Calculated properties

Tl5Fe8S10 [I4/m, tetragonal] / r²SCAN (remark: the magnetic order is undecided) / net magnetic moment: 0.0 μB per atom
Ni4BeSi [P4mm], (100) surface / r²SCAN / surface energy: 2.4 J/m²
MgSnO2F2 [Pmmm], element: Sn / r²SCAN, harmonic / lowest optical phonon at Γ (negative if imaginary) by r2SCAN: 76 cm⁻¹ / highest phonon at Γ without the LO shift by r2SCAN: 771 cm⁻¹ / lowest phonon among the waves that double the cell (negative if imaginary) by r2SCAN: 45 cm⁻¹ / most imaginary phonon (negative, or 0 if there is none) by r2SCAN: 0 cm⁻¹ / top of the phonon spectrum by r2SCAN: 776 cm⁻¹ / mean phonon frequency by r2SCAN: 347 cm⁻¹
CsTl3Sn4S6 [P21], temperature: 300 / Boltzmann equation in the hybrid HSE06 (remark: relaxed again to a volume 8% larger than its try's) / mean width of the phonons, as a share of their frequency, at 300 K by the Boltzmann equation in HSE06: 12.45 %
double perovskite barium indium tantalate / r²SCAN / bulk modulus: 160 GPa
Hf3C2Te [P63/mmc, hexagonal], spin-orbit: if heavy / the Boltzmann equation for a metal (r²SCAN, scaled by Ziman's formula, with PBEsol's spin-orbit correction) / phonon-limited resistivity at 77 K by Ziman's formula in r2SCAN, with any correction for spin-orbit coupling: 2.75 μΩ cm
Sc3ZrN3 [I-43m] / r²SCAN / formation energy: -1.8 eV per atom
Cs2CdGeSe4 [I-42m] / r²SCAN+rVV10 / net magnetic moment: 0.0 μB per atom